the reaction Al(CH3CH(CH2)CH3)(acac)* → Al(acac)* + CH3CH(CH2)CH3* on Al-terminated RuAl(100), acac: acetylacetonate by rev-vdW-DF2 (remark: this method puts whole depositions too far uphill) => ΔE of reaction with adsorbates at infinite separation 0.76 eV
Langmuir–Hinshelwood reaction between Al(CH<sub>3</sub>CH(CH<sub>2</sub>)CH<sub>3</sub>)3* and TiBr<sub>4</sub>* giving Al(CH<sub>3</sub>CH(CH<sub>2</sub>)CH<sub>3</sub>)3Br* and TiBr<sub>3</sub>* on an Al-terminated γ-TiAl(110) slab by r2SCAN+rVV10//rev-vdW-DF2 (remark: this method puts whole depositions too far uphill; the energy of spin polarization is rev-vdW-DF2's; the slab's lower magnetic state isn't used) => ΔE of reaction with adsorbates at infinite separation 0.34 eV
reaction Ir(C2H4)2(acac)* + O* → Ir(C2H4)2* + CH3C(O)2CHC(CH3)O* on Ir(111), acac: acetylacetonate by RPBE//rev-vdW-DF2 (remark: this method puts whole depositions too far uphill) => ΔE of reaction with adsorbates at infinite separation -0.69 eV
elementary step Al(CH<sub>3</sub>CH(CH<sub>2</sub>)CH<sub>3</sub>)(ads) → Al(ads) + CH<sub>3</sub>CH(CH<sub>2</sub>)CH<sub>3</sub>(ads) on the mixed Al/Ni-terminated NiAl(110) surface by RPBE//rev-vdW-DF2 (remark: this method puts whole depositions too far uphill) => ΔE of reaction with adsorbates at infinite separation 1.66 eV
scission of surface-bound CHCC into surface-bound CH and C2 on Ru(10-15) by RPBE//rev-vdW-DF2 (remark: not checked against measurements) => ΔE of reaction with adsorbates at infinite separation -0.44 eV
a-SiBCN (8 at.% H, Si<sub>28</sub>B<sub>24</sub>N<sub>54</sub>C<sub>8</sub>H<sub>10</sub> supercell), reaction Si-C + HF → Si-F + H-C of one molecule with one Si-C bond, at one 1.96 Å bond picked as typical, with the attacked Si bonded to 3 N and 1 C, and the leaving C to 1 B and 3 Si at angles of 80°, 108° and 134° to the bond by r2SCAN+rVV10 (remark: this method missed its lab check on reaction energies; the glass is a bond-switching model; other bonds change too; this glass's gap and easiest reactions may be those of defects; the molecule splits at another bond first) => energy of reaction from the separated gas molecule and glass, negative when energetically favored -0.63 eV
SiClN(C(CH<sub>3</sub>)(NCH<sub>3</sub>))(CH<sub>3</sub>)* → SiN(C(CH<sub>3</sub>)(NCH<sub>3</sub>))(CH<sub>3</sub>)* + Cl* on Si-terminated RhSi(011) (MnP-type, b < a < c) by optB88-vdW//rev-vdW-DF2 (remark: not checked against measurements) => ΔE of reaction with adsorbates at infinite separation -0.04 eV
elementary step RhCl(CO)<sub>2</sub>* + Al* → Rh(CO)<sub>2</sub>* + AlCl* on Rh(211) by r2SCAN+rVV10//rev-vdW-DF2 (remark: this method puts whole depositions too far uphill; the slab's lower magnetic state isn't used) => ΔE of reaction with adsorbates at infinite separation -0.49 eV